Computed values

Compound, Symmetry, System, Functional, Remark, Result
zinc monoxide (ZnO), -, "Zn-site Pb (PbZn), direction-averaged, at a neutral defect density of 1e20 cm^-3", HSE06 (partly with r2SCAN force constants) + T-matrix and Boltzmann transport, the same calculation in r2SCAN missed its lab check, lattice thermal conductivity κL at 200 K 36.9 W m-1 K-1; lattice thermal conductivity κL at 400 K 21.1 W m-1 K-1; lattice thermal conductivity κL at 600 K 14.5 W m-1 K-1
wz-BeO with a cation-site Mg concentration of 16.7%, -, "zero stress, one Be40Mg8O48 SQS supercell, coherent switching path through the planar layered-hexagonal structure", DFT (r2SCAN), not checked against measurements, barrier height for polarization switching 238.5 meV per formula unit; total energy change on polarization reversal with the dopant configuration frozen -0.1 meV per formula unit
step CH3CH(CH3)OH* → CH3C(CH3)OH* + H* on hfac-precovered Ru(0001) (1.3 hfac/nm²), -, "1.59 nm² cell, hfac: hexafluoroacetylacetonate", optB88-vdW//rev-vdW-DF2, the same calculation in rev-vdW-DF2 missed its lab check on clean surfaces' barriers; the clean surface's cell may differ in width, difference in gas-referenced transition-state energy between the covered and clean surfaces (covered − clean) -0.46 eV
CO-precovered Rh(111) (9.9 CO per nm²) with adsorbed RhCl3, -, in-plane cell area 1.01 nm², optB88-vdW//rev-vdW-DF2, the same calculation in rev-vdW-DF2 missed its lab check on clean surfaces; an adsorbed state may be short-lived; it may split as it lands, adsorption energy difference from the bare surface (positive if weaker) 3.18 eV
amorphous GaZnO_x (Ga/Zn = 5/1), -, "Ga atom (bonded to 4 O; 2.90 Å from the defect) at interstitial H (charge +1; as a hydroxyl; nearest metals Ga at 2.3 Å, Ga at 2.4 Å, Ga at 2.7 Å, Ga at 2.9 Å and Ga at 3.1 Å)", LAK on r2SCAN geometries, "such values missed their lab check; a learned potential made the glass; the sign means little, as η is near 1", C_Q (e²qQ/h) of ⁷¹Ga -24.4 MHz
splitting of the Si–H bond of the silicon-mimicking cluster Si(SiH3)2(OH)-H by a water molecule with NH3 assisting in aqueous media, -, "explicit solvation by 3 further H2O, 1 mol dm⁻³ etchant, associative mechanism as an alternative to the lowest route found", r2SCAN-D4/SMD//B3LYP-D4, this method missed its lab check, "overall free-energy barrier ΔG‡ (25 °C, largest climb from the reactants or any earlier minimum) 55.0 kJ mol⁻¹"
β-Si3N4(0001) with 6.0 NH2 and 6.0 NH per nm², -, "reaction Ta-N-H* + BCl3 → Ta-N-BCl2* + HCl (next cycle's ligand exchange; following N-H* + TaCl5 → N-TaCl4* + HCl and then N-TaCl4* + NH3 → N-TaCl3(NH2)* + HCl and then N-TaCl3(NH2)* + NH3 → N-TaCl2(NH2)2* + HCl and then N-TaCl2(NH2)2* + NH3 → N-TaCl(NH2)3* + HCl and then N-TaCl(NH2)3* + NH3 → N-Ta(NH2)4* + HCl; the grafted Ta is bonded to one NH of the surface), 1.50 nm² cell", rev-vdW-DF2//r2SCAN+rVV10, not checked against measurements, reactant Ead (negative for exothermic adsorption) -2.00 eV; ΔE from infinitely separated reactants to infinitely separated products -0.56 eV; ΔE from infinitely separated reactants to infinitely separated products for the best of the sites tested -0.76 eV; ΔE_rxn from separated reactants to products still adsorbed on the surface -1.76 eV; energy required to desorb the gaseous product 1.19 eV
Ru2Si, Pnma, "freestanding (010) thin film (t = 0.8 nm), 4 atomic layers thick, [001] transport direction, T = 300 K", PBEsol + non-self-consistent spin-orbit coupling on rescaled r2SCAN geometries, not checked against measurements, Sharvin conductance per unit width with EF shifted by -0.2 eV 3.03 G₀/nm; Sharvin conductance per unit width with EF shifted by -0.1 eV 3.24 G₀/nm; Sharvin conductance per unit width with EF shifted by +0.1 eV 3.96 G₀/nm; Sharvin conductance per unit width with EF shifted by +0.2 eV 3.60 G₀/nm
Ga2O3 (amorphous), -, "O atom (bonded to 3 Ga; 2.77 Å from the defect) at an O vacancy (charge 0; the missing O was bonded to 3 Ga; nearest metals Ga at 1.5 Å, Ga at 1.6 Å, Ga at 2.1 Å, Ga at 3.2 Å and Ga at 3.4 Å)", DFT (r2SCAN), not checked against measurements; a learned potential made the glass; with the core hole its sign may differ, initial-state chemical shift of the O 1s binding energy from its mean in the defect-free film 0.11 eV; initial-state oxygen 1s core-electron binding energy minus that of the same atom without the defect 0.09 eV
zirconium disilicide (ZrSi2), Cmcm, "C49, cell axes c < a < b, shear loading in the (010)[001] system with the other stress components held at zero", DFT (r2SCAN), -, shortest interatomic distance d(Zr–Si) at the highest stress for pairs that were neighbours before straining 2.63 angstrom; maximum Zr–Si bond length at peak stress (bonds as defined in the unstrained crystal) 3.23 angstrom; shortest interatomic distance d(Si–Si) at the highest stress for pairs that were neighbours before straining 2.28 angstrom; length of the longest original Si–Si bond at the stress maximum 2.62 angstrom
"rearranged form of hydroxylated hexagonal La2O3(0001), with OH", -, "recoil ejection of OH from the surface, OH with 2 O-La bonds to the surface given 6.239 eV of translational energy straight out along the normal, its O starting 0.76 Å under the highest atom, single run in a 1.20 nm² cell at 0 K", r2SCAN molecular dynamics, -, maximum pull-back force F_max(OH) 1.77 eV/Å; upward displacement of the OH at maximum restoring force 0.89 angstrom; polar angle of the OH flight direction upon escape from the surface 11 degrees; lateral kinetic energy of OH as it clears the surface 0.07 eV; internal (rotational + vibrational) kinetic energy of the ejected OH as it comes clear 0.00 eV; slab kinetic energy as OH clears the surface 0.21 eV
InGaZnO4 (amorphous), -, "O vacancy with one H 4.1 Å away (charge 0; as H on metal; the missing O was bonded to 2 In, 1 Ga and 1 Zn; the metals nearest to the vacant site are In at 1.9 Å, In at 2.1 Å, Zn at 2.2 Å, Ga at 3.3 Å and Ga at 3.4 Å)", DFT (r2SCAN), not checked against measurements; a learned potential made the glass; it may ionize in a larger cell; this form is never the stable one in HSE06, "rms EPR linewidth ΔB_rms (whole pattern, In, Ga and H hyperfine structure) 369.3 mT; standard deviation of the complete electron paramagnetic resonance line shape from hyperfine coupling to all indium, gallium and hydrogen nuclei but the single largest contributor 45.4 mT; PR_spin (fraction of cell, ≈170 atoms) 0.047"
amorphous InZnO_x (In/Zn = 1/3), -, "O atom (neighbours Zn at 1.98 Å (which has 4 O), Zn at 2.05 Å (4 O), In at 2.09 Å (4 O), In at 2.25 Å (6 O); 1.72 Å from the defect) at an O vacancy holding one H (charge 0; as H on metal; the missing O was bonded to 2 In and 2 Zn; nearest metals In at 2.0 Å, Zn at 2.1 Å, Zn at 2.3 Å, In at 2.6 Å and Zn at 2.7 Å)", LAK on r2SCAN geometries, not checked against measurements; a learned potential made the glass; it may ionize in a larger cell; this form is never the stable one in HSE06, ¹⁷O isotropic hyperfine coupling constant -64.9 MHz; principal ¹⁷O hyperfine coupling constant of smallest magnitude -54.9 MHz; principal ¹⁷O HFCC (middle in magnitude) -55.4 MHz; ¹⁷O hyperfine principal value (largest in magnitude) -84.5 MHz
platinum dialuminide (PtAl2), Fm-3m, Al-site Nb (NbAl), DFT (r2SCAN), not checked against measurements, heat of solution of niobium (references: bulk Nb and bulk Al) 1.46 eV
Mo((CH3)3CN)2(N(CH3)2)2 adsorbed on Si-terminated tetragonal MoSi2(112) precovered with 2.4 N(CH3)2 per nm², -, 1.65 nm² cell, rev-vdW-DF2, -, "shortest Mo-Si distance (adsorbate Mo, surface Si) 3.20 angstrom; shortest bond from adsorbate Mo to surface Mo 3.39 angstrom; shortest N-Si distance (adsorbate N, surface Si) 1.88 angstrom; max. C-C bond length (adsorbate) 1.54 angstrom; maximum Mo-N bond length within the adsorbate 2.23 angstrom; maximum C-N bond length within the adsorbate 1.49 angstrom"
V2N, P-31m, "Os on V's site, rich limits set by the pure elements or spontaneous vacancies, ignoring other compounds", DFT (r2SCAN), not checked against measurements, dissolution energy of Os from bulk Os (V-rich) 2.56 eV; dissolution energy of Os from bulk Os (N-rich) 0.92 eV
diamond(111) otherwise covered with H, -, "reaction BH2* → BH* + H* (decomposition of an adsorbed fragment; the group's H moves to a surface C atom that is two bonds from its site) at two neighbouring top atoms (C-BH2 and bare C), in-plane supercell area of 0.88 nm²", RPBE//r2SCAN+rVV10, not checked against measurements, reaction energy ΔE 0.18 eV
gas-phase abstraction reaction of Ga(C2H5)3 with CF3 to give Ga(CH3CH)(C2H5)2 and CHF3, -, -, transition-state theory with Eckart tunneling on r2SCAN-D4//ωB97X-D3(BJ), -, log10 of the bimolecular rate constant in cm³/(molecule·s) at 100 °C (high-pressure limit) -14.6; log10 of the bimolecular rate constant in cm³/(molecule·s) at 200 °C (high-pressure limit) -14.5; log10 of the bimolecular rate constant in cm³/(molecule·s) at 300 °C (high-pressure limit) -14.4; log10 of the bimolecular rate constant in cm³/(molecule·s) at 400 °C (high-pressure limit) -14.2
amorphous phase of SnO2, -, "one H2O molecule, most favorable site in one cell, center to nearest glass atom 1.72 Å before insertion, shortest contact after insertion 1.38 Å for H–O", PBE0-D3(BJ) on r2SCAN+rVV10 geometries, "not checked against measurements; a learned potential made the glass; bonds of the glass change; for the intact gas, which may also react with the glass", "solution energy (relative to the free gas, negative if bound) -0.80 eV"
amorphous phase of Hf2Si2O5N2, -, "reaction Si-N + H2 → Si-H + H-N of one molecule with one Si-N bond, at one 1.68 Å bond picked for a low transition state, with the attacked Si bonded to 2 O and 2 N, and the leaving N to 2 Si and 1 Hf at angles of 121° and 128° to the bond", r2SCAN on r2SCAN+rVV10 geometries, the same calculation in r2SCAN+rVV10 missed its lab check on reaction energies; a learned potential made the glass; other bonds change too; the search is unsure in glasses with a metal; the attacked bond doesn't fully break, "ΔE_rxn (vs. free molecule + empty glass, negative = favourable) 0.48 eV"
16-formula-unit anatase TiO2 cell containing 1 Er_Ti and 1 F_O, -, "lowest-energy config. found, stress = 0, SG Pm, ideal anatase axes a ≤ b", DFT-PBEsol, "the same calculation in r2SCAN+rVV10 missed its lab check; functionals disagree on whether it's polar; the cell is polar, so this may be a frozen ferroelectric's response", "frequency of the soft mode polarized along a 237 1/cm; soft-mode frequency (E ∥ b) 230 1/cm; frequency of the c-polarised soft phonon 281 1/cm; relative weight of the soft mode in the phonon part of the permittivity (E ∥ a) 0.59; b-axis soft-mode contribution normalized to the b-axis ionic dielectric constant 0.36; soft-mode fraction of the ionic dielectric tensor component ε_ion,cc 0.12"
"Ge(110):H with one H on every top-layer Ge atom, after uptake of 4.4 HF per nm²", -, surface area of 1.36 nm² per cell, r2SCAN+rVV10, "a rebuilt layer, which a real surface needn't reach; this method missed its lab check on level shifts", "shift of the vacuum level from the unmodified surface, relative to the potential deep in the slab 0.53 eV"
Al(N(CH3)2)(EtCp) adsorbed on Al-terminated Ni2Al3(10-11), -, -, rev-vdW-DF2, this method missed its lab check, "E_form using solid Al and CH4, NH3 and H2 gases as references 6.35 eV"
Al(CH3)3(a) → Al(CH3)2(a) + CH3(a) on Mo(110) precovered with 4.5 × 10¹⁴ N(CH3)2/cm², -, in-plane cell area 1.12 nm², harmonic transition-state theory on RPBE//rev-vdW-DF2, "the layer rearranges into a higher form than its reference, and a lower one may exist; the barrier may be far too high, as the top wasn't joined to the reactant; no saddle, as the path falls straight to the products; may be too fast, as any rise to the separated fragments isn't counted; the reactant is unbound in this method, so this means little", log10 k_fwd (s⁻¹) at 200 °C -23.2; log10 k_fwd (s⁻¹) at 300 °C -17.7; log10 k_fwd (s⁻¹) at 400 °C -13.8